compound	symmetry	functional	result
Hf₂FePtSb₂	I4̄2d	HSE	calculated smallest direct gap 1.73 eV; calculated energy gap including spin-orbit interaction 1.65 eV; calculated direct gap Eg,dir with spin-orbit coupling included 1.69 eV
Na₂NiHfO₄	P2/m	HSE	calculated smallest direct gap 4.87 eV; calculated energy gap including spin-orbit interaction 4.85 eV
VS2	P63mc	HSE	calculated smallest direct gap 0.88 eV
CuCoAlO₄	P4₁22	HSE	calculated smallest direct gap 2.68 eV